With r2SCAN, we obtain for a substitutional Zr impurity at the Sn site in tetragonal rutile stannic oxide (neutral charge state) a Zr–O distance to the 6 nearest O neighbors of 2.09 Å and a longitudinal force constant ΦL(Zr–O) for the 6 O atoms nearest to Zr of 6.0 eV/Å².